Simulation summary

Formula	Space group	System	Theory	Remark	Result	experimental value
PdPtK$_4$	R$\bar{3}$m	-	PET-MAD-S 1.6 (machine-learned potential)	-	bulk modulus B 17 GPa	-
NbMoS4	Cm	sheet, 1 layer	GGA-PBE	-	electron affinity χ 5.91 eV	-
anticotunnite sodium sulfide	-	(0 1 0) surface, 6.5 Å film	LDA	doubtful: it includes the strain energy of another functional's geometry	surface formation energy 0.57 J/m²	-
thallium arsenic selenide	R3m	(11$\bar{2}$0) surface, 4.9 Å film	WC	-	electron affinity χ 2.69 eV	-
TiO2	Imma	N substituting for O (site 1 of 2), under +3% of biaxial strain in the (100) plane, 12.5% N	GGA-PBEsol	-	unit-cell edge length a 3.727 angstrom; lattice constant b 3.886 angstrom; lattice parameter c 9.839 angstrom; average nearest-neighbor distance at the 3-coordinate dopant site 2.001 angstrom; relative change in volume per atom 1.434 %	-
SnPbSTe	R3m	-	GGA-PBE	without LO-TO splitting	top zone-centre optical mode 160 1/cm	-
Al$_4$NiCu$_3$	Im$\bar{3}$m	-	GGA-PBE	-	ΔH$_f$ -0.30 eV atom⁻¹	-
Sn$_3$Ge$_2$	P4/mbm	(1 0 0) surface, 8.0 Å film	GGA-PBE	-	work function φ 4.14 eV	-
AgCuZn2	P4/mmm	(110) surface, 4.3 Å film	GGA-PBE	-	work function φ 4.29 eV	-
Al8Te4Se3S	-	sheet	optB86b-vdW	doubtful: it includes the strain energy of another functional's geometry	ΔE$_{mix}$ vs. isostructural 2D Al$_2$TeSe and 2D Al$_2$TeS -0.633 meV/atom	-
Al$_2$NiCo	P2$_1$	-	GGA-PBEsol	-	average volume per atom 11.9 Å³/atom	-
cerium nickel borocarbide	I4/mmm	(1 0 0) surface, 5.4 Å film	rev-vdW-DF2	-	computed energy gap 0.00 eV	bulk CeNi2B2C (LuNi2B2C type, I4/mmm): band gap = 0 eV (a metal, no gap)
Ga$_4$Te$_2$SeS	P3m1	Zn incorporated on the Ga sublattice (Zn$_{Ga}$) (site 1 of 4), 1 in 16	PBE+D3(BJ)	-	substitutional energy 0.37 eV	-
NiCo$_2$Si$_6$	I4/mmm	(1 0 0) surface, 3.8 Å film	GGA-PBEsol	doubtful: it includes the strain energy of another functional's geometry	surface formation energy 1.80 J/m²	-
alpha-quartz silica	P3$_1$21	neutral Li interstitial (Li$_{i}$), 27-atom cell, O-rich	PBE+D3(BJ)	doubtful: it includes the strain energy of another functional's geometry	formation enthalpy 1.33 eV	-
Ti$_3$HfSi$_2$Ge$_2$	Pm	-	PET-OMat-S (machine-learned potential)	-	modulus of rigidity (Hill average) 73.25 GPa; Hill-averaged Young's modulus 186.3 GPa; ν (Hill average) 0.272	-
Al$_4$CuPt	R$\bar{3}$m	Cd incorporated on the Al sublattice (Cd$_{Al}$) (4-fold site), 1 in 16	GGA-PBEsol	-	substitutional energy 1.21 eV	-
marcasite-type iron diselenide	Pnnm	(1 0 0) surface, 11.8 Å film	r²SCAN	-	mean nearest-neighbour (NN) spacing 2.318 angstrom; separation of the film's two opposite outermost atomic planes 11.54 angstrom; separation of the closest pair of atoms 2.244 angstrom	-
Hg2SeTe	P3m1	(11-20) surface, 9.1 Å film	GGA-PBE	-	surface formation energy 0.06 J/m²	-
Sc3In3AlGaN8	Cm, #8	-	LDA	-	orientationally averaged effective hole mass (harmonic average) 0.599 m_e	-
AlGaLi$_2$O$_4$	C222$_1$	-	SevenNet-l3i5 (machine-learned potential)	-	average volume per atom 11.2 Å³/atom	-
alpha-Al2O3	R-3c	F substituting for O, 1 in 24	GGA-PBEsol	-	substitutional energy 4.17 eV	-
Ti2CN	R-3m	(10-10) surface, 4.3 Å film	GGA-PBEsol	-	work function φ 4.03 eV	-
SrAu2	P6/mmm	(11-20) surface, 7.2 Å film	WC	-	electronic DOS in a window of about ±0.2 eV centered on the Fermi energy 0.271 states/eV per atom	-
TiHf$_2$S$_6$	C2/m	2D sheet, 2 layers	HSE06	-	electron affinity χ 5.30 eV	-
Ruddlesden–Popper Nb$_2$SrLi$_2$O$_7$	Cmcm	-	r²SCAN+rVV10	-	orientationally averaged effective hole mass (harmonic average) 2.704 m_e	-
ZrHfN$_2$	P4/mmm	(1 1 0) surface, 6.8 Å film	GGA-PBEsol	-	surface formation energy 1.67 J/m²	-
copper gallium sulfide	P3m1	-	GGA-PBEsol	-	unit-cell edge length a 3.731 angstrom; lattice parameter c 6.137 angstrom; density 4.430 g/cm^3	CuGaS2 (chalcopyrite, I-42d): density = 4.35 g/cm³
Sn$_2$S$_3$Se	Imm2	-	LAK	doubtful: it includes the strain energy of another functional's geometry	ΔH$_f$ -0.46 eV atom⁻¹	-
NbZrHfTiO$_8$	Pmmm	-	GGA-PBE	doubtful: the run may have ended in a false, metastable or unconverged electronic or spin state	magnetization M 0.00 μB per atom	-
MoV$_2$O$_8$	-	Sn incorporated on the vanadium sublattice (Sn$_{V}$) (site 2 of 2) in a sheet, 1 in 6	r²SCAN	-	net spin magnetization integrated over the cell 1 μB; maximum local spin moment 0.836 μB	-
In3Al2P5	Cm	neutral O interstitial, 30-atom cell, from the pure elements	SevenNet-0 (machine-learned potential)	-	formation enthalpy -1.80 eV	-